DFT results

MgTi2(PO4)3 (R-3c, rhombohedral); r2SCAN+U; mean atomic volume 12.2 Å3/atom
CsNi2S3 (P-3m1, trigonal); r²SCAN; mean atomic volume 23.0 Å3/atom
PrNiIn4 (Cmcm, orthorhombic); r²SCAN; mean atomic volume 22.6 Å3/atom
Sr2InSnN (P2_1/m, monoclinic); r2SCAN+rVV10; mean atomic volume 27.1 Å3/atom
MgPt4Al3 (Pmma); r²SCAN; mean atomic volume 14.6 Å3/atom
La4Ag2ZnAl (R-3m, rhombohedral); r²SCAN; mean atomic volume 27.7 Å3/atom
Ba3Ag (Immm, orthorhombic); r²SCAN; mean atomic volume 49.1 Å3/atom
U2PtSb4 (P-4m2, tetragonal); r2SCAN+rVV10; mean atomic volume 25.8 Å3/atom